{"compound": "tetragonal ZnPbMg2Se4", "space_group": "I-42m, No. 121", "method": "PET-MAD-S 1.6+D3(BJ) (machine-learned potential)", "formation energy [eV atom⁻¹]": -1.0}